Task: estimate the PBEsol ΔSCF on r2SCAN+rVV10 geometries result for a surface C atom (bonded to 3 H, and to C of the adsorbate; 2.2 Å above the adsorbate-free surface's top heavy atom) beside reacted hexafluorobutadiene (split into C5H3F5 (with CH3 from the slab, with no bond to the surface) and F (on Si)) on amorphous SiO2 bearing 4.1 silicon-bound CH3 groups per square nanometer (surface concentration Γ = 0.69 nm⁻²) (remark: its lab check passed, but had no case like this; one small patch, and a learned potential made the glass; other products may be lower).
Answer: core-level C 1s binding energy (from the vacuum level of the adsorbate-free surface, calibrated to one measured line) 290.75 eV

Q: What does r2SCAN molecular dynamics give for the recoil ejection of Mo from the surface of clean Mo(110) (one recoil event of 8.041 eV, momentum normal to the surface and toward the vacuum, outermost Mo held to the surface by 10 Mo–Mo bonds, 0.84 nm² cell at 0 K)?
A: The greatest force pulling the Mo back is 2.94 eV/Å, the rise of the Mo at the greatest force is 0.74 Å, the angle of its flight from the normal (as the Mo comes clear) is 0 degrees, the kinetic energy of its lateral motion (as the Mo comes clear) is 0.00 eV, the kinetic energy of the slab (as the Mo comes clear) is 0.21 eV and the largest displacement in the slab (as the Mo comes clear) is 0.15 Å.